First-principles data

We ran B3LYP-D4/C-PCM on the first intermediate of F⁻ attack on the Si-Ge bond of the SiGe cluster model Si(OH)<sub>2</sub>F-GeH<sub>3</sub> in aqueous solution (3 further explicit waters, etchant at 1 mol/L, associative path; at this point: adduct) and found that its Si–Ge_LG distance (LG: leaving group) is 2.397 Å. We ran B3LYP-D4/C-PCM on the first intermediate in the cleavage of the Si–Ge bond of the SiGe cluster model SiH<sub>2</sub>(GeH<sub>3</sub>)-GeH<sub>3</sub> by OH⁻ in water (1 further explicit water, etchant at 1 mol/L, associative path; at this point: adduct) and found that its Si–Ge_LG distance (LG: leaving group) is 2.987 Å, its Si-O bond length (entering group) is 1.739 Å and its bond angle between the newly attached and departing groups is 174 deg.